HfO2 (hafnium dioxide) (Pca2_1, orthorhombic), (Va_Hf + Ti_Hf) complex | HSE06 (remark: the host may rearrange around Ti_Hf–v_Hf(-1); Ti_Hf–v_Hf can rearrange into a lower defect; the host may rearrange around v_Hf(-1); v_Hf can rearrange into a lower defect) | binding energy (positive if they attract) (Ti_Hf(0) + v_Hf(-1) → Ti_Hf–v_Hf(-1)) 0.47 eV
A-type lanthanum(III) oxide, (Y_La + Ge_La) complex | r2SCAN | binding energy (positive if they attract) (Ge_La(+1) + Y_La(0) → Ge_La–Y_La(+1)) 0.15 eV
rutile tin(IV) oxide (P4_2/mnm, tetragonal), (In_Sn + Al_Sn) complex | PBE0 (remark: the host may rearrange around Al_Sn–In_Sn(+1)) | binding energy (positive if they attract) (Al_Sn(+1) + In_Sn(0) → Al_Sn–In_Sn(+1)) 1.08 eV
4H-carborundum, (Va_C + P_Si) complex | HSE06 | binding energy (positive if they attract) (P_Si(+1) + v_C(+2) → P_Si–v_C(+3)) -0.94 eV | binding energy (positive if they attract) (P_Si(+1) + v_C(+1) → P_Si–v_C(+2)) 0.13 eV | binding energy (positive if they attract) (P_Si(+1) + v_C(0) → P_Si–v_C(+1)) 0.97 eV | binding energy (positive if they attract) (P_Si(+1) + v_C(-1) → P_Si–v_C(0)) 1.59 eV | binding energy (positive if they attract) (P_Si(+1) + v_C(-2) → P_Si–v_C(-1)) 1.92 eV